DFT results

Q: What does PET-OMat-S (machine-learned potential) give for the W-Ni-Al compound WNiAl2 (Fm-3m)?
A: The energy of formation is -0.03 eV per atom.